DFT results

DFT (LDA) gives Au2HfIn [Fm-3m] a formation enthalpy of -0.49 eV per atom. GW (G0W0 from PBE) gives BeCdSeTe [Pmm2] a calculated band-gap energy of 1.89 eV. GFN1-xTB (tight binding) gives zinc-blende AlP [F-43m] a volume per atom of 21.5 Å³/atom. DFT-PBEsol gives C2SiW [R3m] a minimum optical phonon frequency ω_min at the Γ point (imaginary modes negative) of 133.3 cm^-1.